Simulation summary

r2SCAN meta-GGA gives TiGeSi (space group Fdd2) an electron-phonon resistivity at 300 K of 13.3 μΩ·cm.
optB88-vdW predicts that SrGaN (space group P4/nmm) has a N(E) within ~0.2 eV of E_F of 0.165 states/eV per atom, a G_VRH of 39.68 GPa, an E_VRH of 97.71 GPa, a C11 of 107.3 GPa, a C12 of 26.07 GPa and a C13 of 27.35 GPa.